{"compound": "uncovered (0001) face of ruthenium", "system": "surface Ru atom (bonded to 9 Ru, and to N of the adsorbate; 0.2 Å above the adsorbate-free surface's top heavy atom; one of 3 alike) beside intact adsorbed ZrCp(NMe2)3, coverage = 0.99/nm2", "method": "r2SCAN+rVV10", "shortest bond length Ru-Ru [Å]": 2.65, "longest bond length Ru-Ru [Å]": 2.84, "bond length Ru-N (to the adsorbate) [Å]": 2.20}